First-principles data

| compound | symmetry | system | measured | method | remark | result |
|---|---|---|---|---|---|---|
| Cd5HfSc4 | P4/mmm, No. 123 | - | - | r2SCAN | - | stiffness matrix element C33 95.60 GPa; stiffness matrix element C44 66.71 GPa; Poisson's ratio from the Hill-averaged bulk and shear moduli 0.303; longitudinal sound velocity vl (polycrystalline) 4.233 km s⁻¹; transverse sound velocity vt of the polycrystalline aggregate 2.251 km s⁻¹; θD from elastic constants 268.8 K |
| Bi3Ga3Au4 | P3m1, No. 156 | - | - | PBEsol | - | stiffness matrix element C33 96.53 GPa; stiffness matrix element C44 10.38 GPa; Poisson's ratio from the Hill-averaged bulk and shear moduli 0.426; longitudinal sound velocity vl (polycrystalline) 2.870 km s⁻¹; transverse sound velocity vt of the polycrystalline aggregate 1.033 km s⁻¹; θD from elastic constants 122.9 K |
| Al2HgTe4 | P-42m, No. 111 | - | - | r2SCAN | - | stiffness matrix element C33 45.81 GPa; stiffness matrix element C44 20.33 GPa; Poisson's ratio from the Hill-averaged bulk and shear moduli 0.283; longitudinal sound velocity vl (polycrystalline) 3.216 km s⁻¹; transverse sound velocity vt of the polycrystalline aggregate 1.769 km s⁻¹; θD from elastic constants 183.3 K |
| Ga3Rh2Fe | P4/mmm, No. 123 | - | - | PBEsol | - | stiffness matrix element C33 327.1 GPa; stiffness matrix element C44 102.4 GPa; Poisson's ratio from the Hill-averaged bulk and shear moduli 0.302; longitudinal sound velocity vl (polycrystalline) 5.758 km s⁻¹; transverse sound velocity vt of the polycrystalline aggregate 3.066 km s⁻¹; θD from elastic constants 436.4 K |
| Bi2YLa | P4/mmm, No. 123 | - | - | PBEsol | - | stiffness matrix element C33 139.7 GPa; stiffness matrix element C44 17.74 GPa; Poisson's ratio from the Hill-averaged bulk and shear moduli 0.270; longitudinal sound velocity vl (polycrystalline) 3.425 km s⁻¹; transverse sound velocity vt of the polycrystalline aggregate 1.923 km s⁻¹; θD from elastic constants 198.9 K |
| MoV3C4 | P4/mmm, No. 123 | - | - | r2SCAN | doubtful | stiffness matrix element C33 682.3 GPa |
| Ba2PH | P4/nmm, No. 129 | - | - | HSE06 | - | stiffness matrix element C33 98.29 GPa; stiffness matrix element C44 11.51 GPa; Poisson's ratio from the Hill-averaged bulk and shear moduli 0.322 |
| NbTa2SiC4 | P3m1, No. 156 | - | - | PBEsol | - | stiffness matrix element C33 322.9 GPa; stiffness matrix element C44 54.45 GPa; Poisson's ratio from the Hill-averaged bulk and shear moduli 0.343; longitudinal sound velocity vl (polycrystalline) 6.069 km s⁻¹; transverse sound velocity vt of the polycrystalline aggregate 2.970 km s⁻¹; θD from elastic constants 423.0 K |
| SnMgCs2Se4 | I-42m, No. 121 | using the Cs2MgSnTe4 cell parameters | - | PBEsol | - | stiffness matrix element C33 48.96 GPa; stiffness matrix element C44 2.91 GPa; Poisson's ratio from the Hill-averaged bulk and shear moduli 0.210; longitudinal sound velocity vl (polycrystalline) 1.964 km s⁻¹; transverse sound velocity vt of the polycrystalline aggregate 1.190 km s⁻¹; θD from elastic constants 116.6 K |
| SnCdO3 | R-3, No. 148 | using the MgSnO3 cell parameters | unstrained SnCdO3 (perovskite structure, Pnma): longitudinal speed of sound 6.33 km/s (polycrystal), transverse speed of sound 3.38 km/s (polycrystal) | PBEsol | - | stiffness matrix element C33 203.3 GPa; stiffness matrix element C44 40.44 GPa; Poisson's ratio from the Hill-averaged bulk and shear moduli 0.403; longitudinal sound velocity vl (polycrystalline) 5.998 km s⁻¹; transverse sound velocity vt of the polycrystalline aggregate 2.418 km s⁻¹; θD from elastic constants 362.9 K |
| Zn3CdS3Te | R3m, No. 160 | - | - | PBEsol | - | stiffness matrix element C33 110.5 GPa; stiffness matrix element C44 21.81 GPa; Poisson's ratio from the Hill-averaged bulk and shear moduli 0.326; longitudinal sound velocity vl (polycrystalline) 4.511 km s⁻¹; transverse sound velocity vt of the polycrystalline aggregate 2.292 km s⁻¹; θD from elastic constants 270.5 K |
| Pd5IrSi3 | I-4m2, No. 119 | - | - | HSE06 | - | stiffness matrix element C33 329.9 GPa; stiffness matrix element C44 48.79 GPa; Poisson's ratio from the Hill-averaged bulk and shear moduli 0.343; longitudinal sound velocity vl (polycrystalline) 5.303 km s⁻¹; transverse sound velocity vt of the polycrystalline aggregate 2.591 km s⁻¹; θD from elastic constants 351.1 K |